{"compound": "zinc-blende ZnS", "space_group": "F-43m", "method": "HSE06 with spin-orbit coupling where it matters, at 300 K", "HSE06 hole DOS mass [m_0]": 1.49}
{"compound": "ordered Cd0.8Zn0.2S", "space_group": "Cmc21, No. 36", "system": "carriers: holes", "method": "HSE06 with spin-orbit coupling where it matters, at 300 K", "HSE06 hole DOS mass [m_0]": 1.29}
{"compound": "defect chalcopyrite In2CdTe4", "space_group": "I-4, No. 82", "system": "carriers: holes", "method": "HSE06 with spin-orbit coupling where it matters, at 300 K", "HSE06 hole DOS mass [m_0]": 0.37}
{"compound": "Ca2GeS4", "space_group": "Pnma, No. 62", "method": "HSE06 with spin-orbit coupling where it matters, at 300 K", "HSE06 hole DOS mass [m_0]": 2.26}
{"compound": "α-AgSbS2", "space_group": "C2/c, No. 15", "method": "HSE06 with spin-orbit coupling where it matters, at 300 K", "HSE06 hole DOS mass [m_0]": 2.50}
{"compound": "In3VO7", "space_group": "Cmcm", "method": "HSE06 with spin-orbit coupling where it matters, at 300 K", "HSE06 hole DOS mass [m_0]": 2.32, "n-type DOS effective mass m_d* at the HSE06 level [m_0]": 1.64}
{"compound": "chalcopyrite GaCuTe2", "method": "HSE06 with spin-orbit coupling where it matters, at 300 K", "HSE06 hole DOS mass [m_0]": 0.48}
{"compound": "GaSiTe", "space_group": "R-3m, No. 166", "method": "HSE06 with spin-orbit coupling where it matters, at 300 K", "HSE06 hole DOS mass [m_0]": 0.34}